{"compound": "LaOSe", "space_group": "Cmce, no. 64", "system": "conduction-band electrons", "method": "HSE06+SOC", "thermopower at 900 K for a doping level of 1e+18 cm⁻³ [μV K⁻¹]": -773, "thermopower at 900 K for a doping level of 1e+19 cm⁻³ [μV K⁻¹]": -580, "thermopower at 900 K for a doping level of 1e+20 cm⁻³ [μV K⁻¹]": -381, "thermopower at 900 K for a doping level of 1e+21 cm⁻³ [μV K⁻¹]": -178}